DFT results

With r2SCAN+U, we obtain for NiO9S3 (space group Cc) a net spin moment of 0.00 μ_B/atom.
With r²SCAN, we obtain for 1212-type Cu2O7Sr2TlY a net spin moment of 0.00 μ_B/atom.
With r²SCAN, we obtain for CoN3Sr (space group C2/m) a net spin moment of 0.00 μ_B/atom.
With r²SCAN, we obtain for Ag2F6Ir (space group C2/m) a net spin moment of 0.11 μ_B/atom.